{"compound": "Hf2MnZn", "space_group": "P4/mmm", "method": "DFT-r2SCAN", "shear modulus G [GPa]": 69, "Young's modulus of elasticity [GPa]": 179}
{"compound": "ordered In₀.₂₅Al₀.₇₅N", "space_group": "Cm", "method": "G0W0@r²SCAN (with r²SCAN's spin-orbit coupling added)", "calculated direct bandgap Eg,dir (G0W0 with SOC) [eV]": 3.95, "calculated difference between the direct and fundamental band gaps (G0W0+SOC) [eV]": 0.00}